First-principles data

When Zr$_{2}$SnS$_{2}$Se$_{4}$ (P3m1) (uniaxially strained by +2.4% along [11$\bar{2}$0]) is calculated with HSE06+D3(BJ), the calculated minimum vertical band gap is 1.497 eV, the strain-induced change in total energy is 4.805 meV/atom and the uniaxial stress σ (positive in tension) is 2.749 GPa. When zeta′-Au$_{5}$Sn is calculated with HSE12, the lowest q = 0 optical phonon frequency ν$_{opt}$ (minus sign if imaginary) is 39.54 1/cm. When NaCd$_{2}$GaSe$_{4}$ (I$\bar{4}$) is calculated with HLE17 (remark: doubtful), the harmonic mean of the directional hole effective masses is 0.635 mₑ. We ran TASK on Bi$_{2}$TlO$_{4}$F (C2/m) and found that its effective mass of electrons is 0.64 mₑ. When NiAs-type titanium(II) sulfide ([11$\bar{2}$0]–[1$\bar{1}$00] shear strain: +3%) is calculated with DFT (LDA), the density of states N(E) averaged over approximately E$_{F}$ ± 0.2 eV is 0.534 states/eV per atom, the average band velocity magnitude at E$_{F}$ is 2.785 10⁵ m/s, the strain-induced change in total energy is 2.493 meV/atom and the τ is 2.111 GPa. We ran TM on MgZn2Cd4O7 (Imm2) (remark: doubtful: it includes the strain energy of another functional's geometry) and found that its ΔE$_{f}$ is -1.35 eV atom⁻¹. When CuCd$_{2}$GaSe$_{4}$ (I$\bar{4}$) (-2.4% equibiaxial strain in (110)) is calculated with DFT-HSE06 (remark: without LO-TO splitting), the highest phonon wavenumber at q = 0 (without LO–TO splitting) is 253 1/cm. When VPt (Pm-3m) is calculated with DFT-r2SCAN (remark: doubtful), the average band velocity magnitude at E$_{F}$ is 3.318 10⁵ m/s and the spin polarization near the Fermi level is 48.87 %. We ran DFT-PBEsol on IrRhPt$_{10}$ (C2/m) (+3% equibiaxial strain in (001)) and found that its cell volume per atom is 15.1 A^3/atom. We ran PET-MAD-S 1.6 (machine-learned potential) on Rh$_{2}$ZnGe (P4/mmm) (remark: without LO-TO splitting) and found that its highest phonon wavenumber at q = 0 (without LO–TO splitting) is 232 1/cm. When PbTe$_{2}$ (I4/mcm) is calculated with DFT-PBEsol (remark: without LO-TO splitting), the highest phonon wavenumber at q = 0 (without LO–TO splitting) is 168 1/cm. We ran DFT-HSE06 on sodium ozonide (NaO$_{3}$) (Imm2) and found that its density of states N(E) averaged over approximately E$_{F}$ ± 0.4 eV is 0.230 states/eV per atom.